Computed values

Q: What does rVV10 give for sulfur-site arsenic (As_S) (next to 3 W) in W₃VS₆Se₂ (space group Imm2) (site fraction 1/12)?
A: The substitutional energy is 2.24 eV.

Q: What does GGA-PBEsol give for Al₂V₂O₇ (001) (space group C2/c) (thickness t = 9.7 Å)?
A: The theoretical band-gap energy is 0.00 eV.

Q: What does r2SCAN meta-GGA give for FeCo₂PdNi₄ (space group P4̄m2)?
A: The a-axis length is 3.616 Å and the c-axis lattice parameter is 6.967 Å.

Q: What does GGA-PBEsol give for TiRu₆Al₅ (010) (space group Cmmm) (thickness t = 12.7 Å)?
A: The E_surf is 2.51 J/m2.

Q: What does WC give for nickel-site cobalt (Co_Ni) in Li₂NiIn (space group F4̄3m) (doped with 25% cobalt)?
A: The density of electronic states g(E) within roughly 0.4 eV on either side of the Fermi level is 0.550 states/eV per atom, the DOS spin polarization near EF is -11.32 %, the net magnetic moment of the simulation cell (spin only) is 0.797 μB and the maximum atom-resolved spin moment is 1.006 μB.

Task: estimate the r²SCAN+D3(BJ) result for a sheet of InGa3Te2Se2 (space group Cm) (1 layer).
Answer: me* 0.17 m0

Task: estimate the vdW-DF3-opt2 result for Zn3GeTe2F6 (space group C2).
Answer: ΔHf -1.74 eV/atom

Q: What does GGA-PBEsol give for a neutral missing francium atom (v_Fr) in Fr₂AgF₆ (space group Fm3̄m) (36-site supercell) (remark: doubtful: the average over energy may be far from the value at the Fermi level itself, and can even change the other way)?
A: The density of electronic states g(E) within roughly 0.4 eV on either side of the Fermi level is 0.624 states/eV per atom.

Q: What does r²SCAN+D3(BJ)-ATM give for ordered In₀.₆Al₀.₄As₀.₆Sb₀.₄ (space group Imm2)?
A: The atomic volume is 28.3 A^3/atom.

Q: What does GGA-PBEsol give for Pt₂CuAl (space group P4/mmm)?
A: The density of electronic states g(E) within roughly 0.4 eV on either side of the Fermi level is 0.213 states/eV per atom.

Task: estimate the WC result for NaBa2O6I (space group Fm-3m).
Answer: atomic volume 14.6 A^3/atom

Q: What does BEEF-vdW give for nickel-site platinum (Pt_Ni) (next to 6 Fe, 4 Mn and 4 Ni) in MnFe₃Ni₂ (space group P4mm) (doped with 12.5% platinum)?
A: The density of electronic states g(E) within roughly 0.4 eV on either side of the Fermi level is 1.076 states/eV per atom, the DOS spin polarization near EF is -44.76 %, the net magnetic moment of the simulation cell (spin only) is 50.36 μB and the maximum atom-resolved spin moment is 3.181 μB.

Q: What does r²SCAN+D4 give for ordered Ga₀.₅Al₀.₅P₀.₇₅As₀.₂₅ (space group P3m1)?
A: The atomic volume is 20.8 A^3/atom.

Task: estimate the HISS result for AlSnS₂ (112̄0) (space group R3̄m) (thickness t = 5.2 Å).
Answer: density of electronic states g(E) within roughly 0.2 eV on either side of the Fermi level 0.306 states/eV per atom

Q: What does r²SCAN+D4 give for the (0001) surface of Cs2ThI6 (space group P-3m1) (13.7 Å film)?
A: The theoretical Eg^dir is 3.528 eV.

Q: What does DFT-LDA give for ordered Sr₀.₇₅Ca₀.₂₅ZrN₂ (space group C2/m)?
A: The density of electronic states g(E) within roughly 0.4 eV on either side of the Fermi level is 0.211 states/eV per atom.

Q: What does r2SCAN meta-GGA give for a neutral missing yttrium atom (v_Y) in Y₃Ir₂In₄ (space group P6̄) (27-site supercell)?
A: The average outward displacement of the defect's nearest neighbors is -0.090 Å and the maximum host-atom displacement is 0.334 Å.

Q: What does HSE12s give for RhPd₃ (100) (space group I4/mmm) (thickness t = 5.8 Å) (remark: doubtful: it includes the strain energy of another functional's geometry)?
A: The E_surf is 1.60 J/m2.

Q: What does r2SCAN meta-GGA give for ordered Ta₁.₇₅Nb₀.₂₅C (space group Pm)?
A: The density of electronic states g(E) within roughly 0.4 eV on either side of the Fermi level is 0.234 states/eV per atom, the Hill shear modulus is 155.5 GPa, the Young's modulus (Voigt–Reuss–Hill average) is 391.2 GPa, the ΔE_mix vs. Pnma Nb₂C and Pnma Ta₂C is 2.793 meV per atom, the ν (Hill average) is 0.258 and the isotropic aggregate VP is 5.815 km/s.

Q: What does HSE06 hybrid DFT give for Ta₂Ni₃Ge (space group P6₃/mmc)?
A: The theoretical band-gap energy is 0.00 eV.

Q: What does HSE06 hybrid DFT give for oxygen-site hydrogen (H_O) (6-fold site) in Ca₆SnO₈ (space group Fm3̄m) (site fraction 1/16)?
A: The theoretical largest energy gap near the Fermi level is 4.455 eV and the theoretical E_LUMO − E_HOMO is 0.000 eV.

Task: estimate the SCAN result for oxygen-site selenium (Se_O) (site 9 of 9) in Ba₂V₃O₉ (space group P2₁) (site fraction 1/18).
Answer: net magnetic moment of the simulation cell (spin only) 2 μB and maximum atom-resolved spin moment 0.984 μB

Q: What does r2SCAN meta-GGA give for ZrFe₂Al (space group Immm) (remark: doubtful)?
A: The K0 is 114 GPa.

Q: What does r²SCAN+SOC give for Ta₃Ti₂V₂C₇ (space group R3̄m) (remark: doubtful: it includes the strain energy of another functional's geometry)?
A: The ΔHf is -0.78 eV/atom.